Formula & Space group & System & Theory & Work function [eV] \\
\hline
CrMnV$_{3}$ & #63 & (001) facet, 4.0 Å thick & PBEsol & 4.7 \\
GaRh$_{3}$ & #59 & (100) facet, 8.7 Å thick & LDA & 5.2 \\
NiB & I41/amd & (110) surface, 4.1 Å film & r2SCAN & 5.3 \\
Ti6CSb2 & Fm-3m & (101) surface, 14.3 Å film & HSE06 & 4.1 \\